| Formula | Symmetry | System | Functional | Remark | Largest local spin magnetic moment μ_spin [Bohr magnetons] |
|---|---|---|---|---|---|
| cubic BaZrO3 | Pm-3m | Si substituting for O, 4.17% Si | r2SCAN | doubtful | 0.728 |
| AgFeO2 | C2/c | (001) surface, 7.4 Å film | HSE06 | doubtful: the run may have ended in a false, metastable or unconverged electronic or spin state | 2.577 |
| La₃MoO₆ | R-3 | neutral H in an interstitial position (Hᵢ), simulation box of 40 atoms | r2SCAN | not the ground state | 2.024 |
| I₆Mg₂V | P-31m | two-dimensional (2D) nanosheet, layer count 2 | r²SCAN+D3(BJ) | - | 2.782 |
| Br₆MnNa₂Pb | R3 | neutral vacancy on the Br sublattice (V_Br) (site 2 of 2), simulation box of 30 atoms | r2SCAN | - | 4.604 |
| LiNbO3-type ZnSnO3 | R3c | Re substituting for Zn, 1 in 8 | r²SCAN+rVV10 | doubtful: differences from other cells or methods may come from unequal k-meshes, smearings or other settings | 1.676 |
| CsMnBiCl6 | P312 | (11-20) surface, 3.4 Å film | PBEsol | - | 4.208 |
| AlCo | P3m1 | (11-20) slab, thickness t = 5.3 Å | PBEsol | - | 1.549 |